DFT-r2SCAN predicts that manganese at the Σ7 (0001) twist grain boundary in hexagonal close-packed ruthenium (optimal segregation site, A = 1.33 nm² per solute atom) has a minimum Mn-Ru distance from the solute of 2.58 Å, an atoms-in-molecules (AIM) charge of the Mn solute atom of 0.72 e, a Hirshfeld spin moment of the Mn solute of 3.40 Bohr magnetons and a volume of the Voronoi polyhedron around the Mn solute of 14.2 Å^3.